DFT results

Q: What does r²SCAN give for TaPt$_3$Zn$_2$ (P4/mmm, #123)?
A: The field gradient Vzz (Ta) is 0.67 ×10²¹ V/m², the quadrupole coupling size (Ta) is 51.0 MHz and the highest NQR line (Ta) is 10.9 MHz.

Q: What does r2SCAN+rVV10 give for HgZn$_2$In$_2$Cl$_6$ (P-1, #2)?
A: The field gradient Vzz (Hg) is -10.5 ×10²¹ V/m², the field gradient's asymmetry (Hg) is 0.31, the quadrupole coupling size (Hg) is 98.3 MHz and the highest NQR line (Hg) is 49.9 MHz.

Q: What does r²SCAN give for Ca2Cu2Au (C2/m)?
A: The field gradient Vzz (Au) is 11.6 ×10²¹ V/m², the field gradient's asymmetry (Au) is 0.53, the quadrupole coupling size (Au) is 153 MHz and the highest NQR line (Au) is 80.3 MHz.

Q: What does r²SCAN give for LaIr$_2$B$_2$C (I4/mmm, #139)?
A: The field gradient Vzz (Ir) is 36.4 ×10²¹ V/m² and the field gradient's asymmetry (Ir) is 0.00.

Task: estimate the r²SCAN result for SrAu$_2$Zn$_3$ (P6/mmm, #191).
Answer: field gradient Vzz (Au) -12.7 ×10²¹ V/m² and field gradient's asymmetry (Au) 0.00

Task: estimate the r²SCAN result for Y$_5$Cu$_4$Au (P4/mmm, #123).
Answer: field gradient Vzz (Au) -7.76 ×10²¹ V/m², field gradient's asymmetry (Au) 0.00, quadrupole coupling size (Au) 103 MHz and highest NQR line (Au) 51.3 MHz

Task: estimate the r2SCAN+rVV10 result for Rb$_3$OsCl$_8$ (P6$_3$mc, #186).
Answer: field gradient Vzz (Os) -5.39 ×10²¹ V/m² and field gradient's asymmetry (Os) 0.00

Q: What does r²SCAN give for Ca5In (C2/m)?
A: The field gradient Vzz (In) is 5.01 ×10²¹ V/m², the field gradient's asymmetry (In) is 0.70, the quadrupole coupling size (In) is 93.6 MHz and the highest NQR line (In) is 15.0 MHz.

Q: What does r2SCAN+rVV10 give for HgIn4Se3 (Pmn21)?
A: The field gradient Vzz (Hg) is 39.1 ×10²¹ V/m², the field gradient's asymmetry (Hg) is 0.29, the quadrupole coupling size (Hg) is 366 MHz and the highest NQR line (Hg) is 185 MHz.

Q: What does r2SCAN+rVV10 give for PtIrTe$_4$ (P2/m, #10)?
A: The field gradient Vzz (Pt) is 8.86 ×10²¹ V/m², the field gradient's asymmetry (Pt) is 0.42, the field gradient Vzz (Ir) is 10.6 ×10²¹ V/m², the field gradient's asymmetry (Ir) is 0.04, the quadrupole coupling size (Ir) is 208 MHz and the highest NQR line (Ir) is 104 MHz.

Task: estimate the r²SCAN result for Ir$_2$Si$_3$ (P6$_3$/mmc, #194).
Answer: field gradient Vzz (Ir) -24.3 ×10²¹ V/m², field gradient's asymmetry (Ir) 0.00, quadrupole coupling size (Ir) 479 MHz and highest NQR line (Ir) 239 MHz

Q: What does r²SCAN give for La$_4$Y$_5$Sc$_2$ (C2/m, #12)?
A: The field gradient Vzz (Sc) is 0.99 ×10²¹ V/m², the field gradient's asymmetry (Sc) is 0.06, the quadrupole coupling size (Sc) is 5.25 MHz and the highest NQR line (Sc) is 1.13 MHz.

Q: What does r²SCAN give for Y$_2$ScAl$_2$ (Immm, #71)?
A: The field gradient Vzz (Al) is -1.45 ×10²¹ V/m², the field gradient's asymmetry (Al) is 0.16, the quadrupole coupling size (Al) is 5.14 MHz and the highest NQR line (Al) is 1.53 MHz.

Task: estimate the r²SCAN result for Cu$_2$AuZn$_3$ (Cmmm, #65).
Answer: field gradient Vzz (Au) 9.13 ×10²¹ V/m² and field gradient's asymmetry (Au) 0.10

Q: What does r²SCAN give for BaRhPtGe$_2$ (I-4m2, #119)?
A: The field gradient Vzz (Rh) is -0.41 ×10²¹ V/m².

Q: What does r²SCAN give for HgZnO$_2$ (I-42d, #122)?
A: The field gradient Vzz (Hg) is 12.7 ×10²¹ V/m², the field gradient's asymmetry (Hg) is 0.00, the quadrupole coupling size (Hg) is 119 MHz and the highest NQR line (Hg) is 59.3 MHz.

Task: estimate the r²SCAN result for HfZr$_2$Ir$_2$CuAl$_3$ (Amm2, #38).
Answer: field gradient Vzz (Ir) 43.1 ×10²¹ V/m², field gradient's asymmetry (Ir) 0.04, quadrupole coupling size (Ir) 849 MHz and highest NQR line (Ir) 425 MHz

Q: What does r²SCAN give for Sr$_2$CaAu (Cmcm, #63)?
A: The field gradient Vzz (Au) is -11.6 ×10²¹ V/m², the field gradient's asymmetry (Au) is 0.99, the quadrupole coupling size (Au) is 153 MHz and the highest NQR line (Au) is 88.3 MHz.

Task: estimate the r²SCAN result for Y$_2$IrAuGa$_4$ (Amm2, #38).
Answer: field gradient Vzz (Ir) 12.1 ×10²¹ V/m², field gradient's asymmetry (Ir) 0.34, quadrupole coupling size (Ir) 239 MHz, highest NQR line (Ir) 122 MHz, field gradient Vzz (Au) 15.1 ×10²¹ V/m² and field gradient's asymmetry (Au) 0.36

Task: estimate the r²SCAN result for AuSc$_3$N$_2$ (P6$_3$/mmc, #194).
Answer: field gradient Vzz (Au) -26.1 ×10²¹ V/m², field gradient's asymmetry (Au) 0.00, quadrupole coupling size (Au) 346 MHz and highest NQR line (Au) 173 MHz

Task: estimate the r²SCAN result for La2AuGe3 (Fmmm).
Answer: field gradient Vzz (Au) 8.82 ×10²¹ V/m², field gradient's asymmetry (Au) 0.06, quadrupole coupling size (Au) 117 MHz and highest NQR line (Au) 58.4 MHz

Q: What does r²SCAN give for Cu$_6$AuSn (P-6m2, #187)?
A: The field gradient Vzz (Au) is -0.12 ×10²¹ V/m², the field gradient's asymmetry (Au) is 0.37, the quadrupole coupling size (Au) is 1.58 MHz and the highest NQR line (Au) is 0.810 MHz.

Task: estimate the r²SCAN result for BaAu2Zn2In (P-3m1).
Answer: field gradient Vzz (Au) 14.3 ×10²¹ V/m² and field gradient's asymmetry (Au) 0.00

Q: What does r²SCAN give for Nb$_2$Ir$_2$In (P4/mbm, #127)?
A: The field gradient Vzz (Ir) is -10.3 ×10²¹ V/m² and the field gradient's asymmetry (Ir) is 0.76.